{"formula": "monoclinic hafnia", "sg": "No. 14", "case": "Sr atom occupying a Hf lattice site paired with an O-site vacancy, -2 charge state, on the oxygen site with 3 hafnium neighbors between 2.04 and 2.14 Å", "xc": "r²SCAN", "remark": "the vacancy's electrons may be shared out unevenly", "O Bader charge (one atom, 2.9 Å from the defect center) [e]": -1.32, "mean QTAIM charge q(O) of 2 atoms 3.1 Å from the centre of the defect [e]": -1.31, "mean QTAIM charge q(O) of 3 atoms 3.3 Å from the centre of the defect [e]": -1.36, "O Bader charge (one atom, 3.5 Å from the defect center) [e]": -1.38, "Hf Bader charge (one atom, 3.8 Å from the defect center) [e]": 2.64, "O Bader charge (one atom, 3.9 Å from the defect center) [e]": -1.36}
{"formula": "monoclinic ZrO2", "sg": "P21/c", "case": "Cl on O's site next to Sc on Zr's site, charge +2, on the O site with 3 Zr at 2.05 to 2.16 Å", "xc": "r²SCAN", "O Bader charge (one atom, 3.0 Å from the defect center) [e]": -1.35, "Zr Bader charge (one atom, 3.1 Å from the defect center) [e]": 2.62, "O Bader charge (one atom, 3.1 Å from the defect center) [e]": -1.31, "O Bader charge (one atom, 3.2 Å from the defect center) [e]": -1.38, "mean QTAIM charge q(O) of 2 atoms 3.4 Å from the centre of the defect [e]": -1.32, "O Bader charge (one atom, 3.5 Å from the defect center) [e]": -1.29}
{"formula": "rutile titanium dioxide", "sg": "No. 136", "case": "O-site vacancy paired with the H interstitial, charge +1, atom: O with 3 Ti at 1.84 to 2.01 Å, 3.9 Å from the defect", "xc": "r²SCAN", "remark": "the H fills the vacancy", "ground-state q_Bader(O) [e]": -1.14, "Δq_Bader(O) relative to the pristine bulk [e]": 0.03}
{"formula": "siloxane-bridged bare (0001) termination of α-quartz SiO₂", "case": "surface O atom (bonded to Si, and to Si of the adsorbate; 0.7 Å above the adsorbate-free surface's top heavy atom) beside the adsorbed product of the step SiMe3(NMe2) → SiMe3* + NMe2*, θ = 0.70 nm⁻²", "xc": "r2SCAN on r2SCAN+rVV10 geometries", "remark": "the product may have lower forms", "ground-state partial charge on O from Bader analysis [e]": -1.61, "final-state Bader charge of O, including the core-hole charge [e]": -0.91}